First-principles data

Task: estimate the RPBE//rev-vdW-DF2 result for (CH3)3CNH2(ads) → CH3C(CH2)(CH3)NH2(ads) + H(ads) on Ru(0001) at a CH3 precoverage of 5.9 nm⁻² (in-plane cell area 1.02 nm²).
Answer: transition-state energy relative to that on the clean surface, both referenced to the gas phase 1.14 eV